Calculated properties

With LAK on r2SCAN geometries, we obtain for an O atom (bonded to 2 In and 1 Ga; 2.89 Å from the defect) (the higher in coupling of 2 such) at an O vacancy holding one H (charge -1; as H on metal; the missing O was bonded to 1 In and 2 Ga; nearest metals Ga at 1.8 Å, In at 2.0 Å, Ga at 2.7 Å, Ga at 3.0 Å and Ga at 3.5 Å) in amorphous InGaO_x (In/Ga = 3/1) (remark: such values missed their lab check; a learned potential made the glass; it may ionize in a larger cell; metals trap two of the electrons, and in HSE06 such forms are almost never as stable as charge +1; the sign means little, as η is near 1) a NQCC C_Q for ¹⁷O of -4.39 MHz.
With r2SCAN with semicore states, we obtain for an O atom (bonded to 4 In at 2.12 to 2.26 Å) in amorphous multicomponent oxide with In, Ga and Zn cations in a mole ratio of 2:2:1 (undefected host, quenched structure no. 2) (remark: such values missed their lab check; a learned potential made the glass) a NQCC C_Q for ¹⁷O of -2.99 MHz.
Calculations on an O atom (bonded to 1 In, 1 Ga and 1 Zn; 3.07 Å from the defect) at an O vacancy (charge 0; the missing O was bonded to 1 Ga and 3 Zn; nearest metals Ga at 1.5 Å, Zn at 1.5 Å, Zn at 2.6 Å, Zn at 2.7 Å and Ga at 3.6 Å) in amorphous InGaZnO4 (a-InGaZnO4) with LAK on r2SCAN geometries (remark: such values missed their lab check; a learned potential made the glass) yield a NQCC C_Q for ¹⁷O of 4.71 MHz.
With LAK on r2SCAN geometries, we obtain for an O atom (bonded to 1 In and 3 Zn; 3.04 Å from the defect) at an O vacancy holding one H (charge -1; as H on metal; the missing O was bonded to 1 In, 2 Ga and 1 Zn; nearest metals Ga at 1.6 Å, In at 1.8 Å, Ga at 2.1 Å, Zn at 2.6 Å and Zn at 3.6 Å) in amorphous multicomponent oxide with In, Ga and Zn cations in a mole ratio of 1:2:1 (remark: such values missed their lab check; a learned potential made the glass; metals trap two of the electrons, and in HSE06 such forms are almost never as stable as charge +1; the sign means little, as η is near 1) a NQCC C_Q for ¹⁷O of 1.69 MHz.
With LAK on r2SCAN geometries, we obtain for an O atom (bonded to 1 In, 1 Ga and 1 Zn; 3.48 Å from the defect) at an O vacancy holding one H (charge -1; as H on metal; the missing O was bonded to 2 In and 1 Ga; nearest metals In at 1.9 Å, In at 2.1 Å, Ga at 2.9 Å, In at 3.1 Å and Ga at 3.2 Å) in amorphous multicomponent oxide with In, Ga and Zn cations in a mole ratio of 4:2:3 (remark: such values missed their lab check; a learned potential made the glass; it may ionize in a larger cell; metals trap two of the electrons, and in HSE06 such forms are almost never as stable as charge +1; includes a lasting rearrangement of the glass) a NQCC C_Q for ¹⁷O of 3.91 MHz.
With r2SCAN meta-GGA, we obtain for an O atom (bonded to 3 Ga; 2.65 Å from the defect) at an O vacancy (charge 0; the missing O was bonded to 3 Ga; nearest metals Ga at 1.5 Å, Ga at 1.8 Å, Ga at 2.1 Å, Ga at 3.2 Å and Ga at 3.5 Å) in amorphous InGaO_x (In/Ga = 1/5) (remark: such values missed their lab check; a learned potential made the glass) a NQCC C_Q for ¹⁷O of 6.69 MHz and an asymmetry η_Q of the quadrupole coupling tensor of 0.58.
Calculations on an O atom (bonded to 1 In and 2 Ga at 1.83 to 2.27 Å) in amorphous InGaO_x (In/Ga = 1/1) (undefected host, quenched structure no. 3) with LAK on r2SCAN geometries (remark: such values missed their lab check; a learned potential made the glass) yield a NQCC C_Q for ¹⁷O of 5.10 MHz.
Calculations on an O atom (bonded to 2 In and 1 Zn; to 3 In and 1 Zn without the defect; 2.83 Å from the defect) at an O vacancy (charge 0; the missing O was bonded to 3 In and 1 Zn; nearest metals In at 1.7 Å, In at 1.9 Å, Zn at 2.2 Å, In at 2.7 Å and In at 3.5 Å) in amorphous multicomponent oxide with In, Ga and Zn cations in a mole ratio of 5:1:3 with r2SCAN meta-GGA (remark: such values missed their lab check; a learned potential made the glass) yield a NQCC C_Q for ¹⁷O of -2.72 MHz and an asymmetry η_Q of the quadrupole coupling tensor of 0.70.
Calculations on an O atom (bonded to 3 In at 2.04 to 2.14 Å) in amorphous In2O3 (a-In2O3) (undefected host, quenched structure no. 3) with LAK on r2SCAN geometries (remark: such values missed their lab check; a learned potential made the glass) yield a NQCC C_Q for ¹⁷O of 4.67 MHz.
With HSE06 on r2SCAN geometries, we obtain for an O atom (bonded to 1 Ga and 2 Zn; 3.65 Å from the defect) at interstitial H (charge -1; as a hydroxyl; nearest metals Ga at 2.4 Å, In at 2.7 Å, In at 2.8 Å, Zn at 3.0 Å and In at 3.0 Å) in amorphous multicomponent oxide with In, Ga and Zn cations in a mole ratio of 1:1:2 (remark: such values missed their lab check; a learned potential made the glass; it may ionize in a larger cell; metals trap two of the electrons, and in HSE06 such forms are almost never as stable as charge +1; includes a lasting rearrangement of the glass) a NQCC C_Q for ¹⁷O of 3.65 MHz.
Calculations on an O atom (bonded to 4 In; 2.61 Å from the defect) at an O vacancy holding two H (charge 0; as two H on metals; the missing O was bonded to 3 In and 1 Zn; nearest metals In at 2.1 Å, In at 2.2 Å, Zn at 2.3 Å, In at 3.1 Å and In at 3.2 Å) in amorphous multicomponent oxide with In, Ga and Zn cations in a mole ratio of 10:1:1 with r2SCAN meta-GGA (remark: such values missed their lab check; a learned potential made the glass) yield a NQCC C_Q for ¹⁷O of -2.91 MHz and an asymmetry η_Q of the quadrupole coupling tensor of 0.54.
Calculations on an O atom (bonded to 2 In and 1 Ga; 3.45 Å from the defect) at interstitial H (charge -1; as a hydroxyl; nearest metals In at 2.5 Å, In at 2.7 Å, Zn at 2.8 Å, Zn at 2.8 Å and In at 2.9 Å) in amorphous multicomponent oxide with In, Ga and Zn cations in a mole ratio of 2:1:1 with r2SCAN meta-GGA (remark: such values missed their lab check; a learned potential made the glass; the structure isn't a minimum in HSE06; metals trap two of the electrons, and in HSE06 such forms are almost never as stable as charge +1; includes a lasting rearrangement of the glass) yield a NQCC C_Q for ¹⁷O of 4.97 MHz and an asymmetry η_Q of the quadrupole coupling tensor of 0.16.
Calculations on an O atom (bonded to 3 Ga; 2.23 Å from the defect) at an O vacancy (charge +2; the missing O was bonded to 3 Ga; nearest metals Ga at 2.2 Å, Ga at 2.3 Å, Ga at 2.7 Å, Ga at 3.3 Å and Ga at 3.8 Å) in amorphous Ga2O3 (a-Ga2O3) with r2SCAN meta-GGA (remark: such values missed their lab check; a learned potential made the glass) yield a NQCC C_Q for ¹⁷O of 6.99 MHz and an asymmetry η_Q of the quadrupole coupling tensor of 0.34.
Calculations on an O atom (bonded to 4 Zn; 2.90 Å from the defect) at interstitial H (charge -1; as H on metal; nearest metals Zn at 1.7 Å, Zn at 1.7 Å, In at 2.6 Å, Zn at 2.8 Å and Zn at 3.0 Å) in amorphous In-Zn oxide (In:Zn = 1:3) with HSE06 on r2SCAN geometries (remark: such values missed their lab check; a learned potential made the glass; usually not the lowest form at this charge; includes a lasting rearrangement of the glass) yield a NQCC C_Q for ¹⁷O of 1.28 MHz.
With HSE06 on r2SCAN geometries, we obtain for an O atom (bonded to 2 In and 2 Zn; 3.15 Å from the defect) at interstitial H (charge -1; as H on metal; nearest metals In at 1.7 Å, In at 1.9 Å, In at 2.7 Å, In at 2.8 Å and In at 3.4 Å) in amorphous InZnO_x (In/Zn = 1/1) (remark: such values missed their lab check; a learned potential made the glass; usually not the lowest form at this charge) a NQCC C_Q for ¹⁷O of -3.44 MHz.
With r2SCAN with semicore states, we obtain for an O atom (bonded to 3 In at 2.04 to 2.16 Å) in amorphous multicomponent oxide with In, Ga and Zn cations in a mole ratio of 3:1:2 (undefected host, quenched structure no. 4) (remark: such values missed their lab check; a learned potential made the glass) a NQCC C_Q for ¹⁷O of 5.02 MHz.